Simulation summary

Cd2HgS2Te [P3m1]
functional: r²SCAN
a-axis length: 4.325 angstrom
lattice parameter c: 10.61 angstrom
crystal density: 5.965 g/cm3
mean nearest-neighbour distance: 2.589 angstrom

TaHfCN [#51]
functional: OFR2
formation energy: -1.15 eV atom⁻¹

W4TaTi [#65]
functional: r²SCAN
remark: without LO-TO splitting
top zone-centre optical mode: 268 1/cm

Pt4S2Se5Te [#156]
functional: rVV10
DOS within ~0.4 eV of EF: 0.310 states/eV per atom
Voigt–Reuss–Hill shear modulus: 29.65 GPa
aggregate Young's modulus Y (VRH): 74.93 GPa
C11: 156.0 GPa
C12: 52.87 GPa
C13: 34.60 GPa

Li2KSbS4 [#121]
functional: r2SCAN+D4
remark: doubtful: it includes the strain energy of another functional's geometry
formation energy: -1.08 eV atom⁻¹

Hg7S3Te4 [#44]
functional: PBEsol
lowest Γ-point phonon frequency excluding acoustic modes (imaginary reported as negative): 15.04 1/cm

Pb3Si2 [#166]
functional: HSE06
DOS within ~0.2 eV of EF: 0.115 states/eV per atom

Ti2TaSi3C6 [#156]
functional: PET-MAD-S 1.6 (machine-learned potential)
mean atomic volume: 11.9 Å³/atom

Zn2La4O [#139]
functional: HSE06
DOS within ~0.2 eV of EF: 0.293 states/eV per atom
Voigt–Reuss–Hill shear modulus: 24.19 GPa
aggregate Young's modulus Y (VRH): 63.52 GPa
C11: 105.1 GPa
C12: 26.35 GPa
C13: 39.54 GPa

BiSrRaAsO6 [#146]
functional: r²SCAN
average electron effective mass: 0.33 m0

Al2PAs [#26], +1% [100] uniaxial strain
functional: PBEsol
strain energy per atom: 0.738 meV per atom
σ (uniaxial, tension positive): 1.113 GPa

BeGeSb2 [#122]
functional: PET-OMat-S (machine-learned potential)
bulk modulus B0: 52 GPa

WHf2B2 [#127]
functional: revTPSS
formation energy: -0.65 eV atom⁻¹

ScCd2Ge [#123]
functional: HSE06
remark: doubtful
avg. Fermi velocity vF: 7.979 10⁵ m/s

TlLa2MgN [#123]
functional: LDA
DOS within ~0.4 eV of EF: 0.501 states/eV per atom

Na2KCsTe2 [#99], (110) in-plane biaxial strain of +2.4%
functional: HSE06
mean atomic volume: 39.5 Å³/atom

titanium orthosilicate [#82], +2% biaxial strain in (001), no Poisson relaxation
functional: PBEsol
mean nearest-neighbour distance: 1.676 angstrom
shortest center-to-vertex distance in the O coordination polyhedron: 1.647 angstrom
d_max from O to its first coordination shell: 1.823 angstrom

Pd5NiHf3Mg3 [#35]
functional: HSE06
calculated band gap: 0.00 eV

LiScTe2 [#160]
functional: PBEsol
formation energy: -1.14 eV atom⁻¹

MnMo2Ta [#71]
functional: WC
DOS within ~0.2 eV of EF: 0.696 states/eV per atom
avg. Fermi velocity vF: 5.111 10⁵ m/s

Cd2Ag3 [Immm], -4.5% uniaxial strain along [001], other dimensions held
functional: r²SCAN
DOS within ~0.2 eV of EF: 0.265 states/eV per atom
strain energy per atom: 18.72 meV per atom
σ (uniaxial, tension positive): -7.654 GPa

InRh2Y3 [#123]
functional: PBEsol
bulk modulus B0: 92 GPa

Cu2SiS3 [#44]
functional: HSE06
lowest Γ-point phonon frequency excluding acoustic modes (imaginary reported as negative): 72.65 1/cm

Mo4HfSc [#216]
functional: optB88-vdW
polycrystalline Poisson's ratio ν (Hill average): 0.360
longitudinal acoustic velocity (polycrystalline average): 5.290 km/s
transverse sound velocity vt of the polycrystalline aggregate: 2.475 km/s
Debye temperature from elastic wave velocities: 315.9 K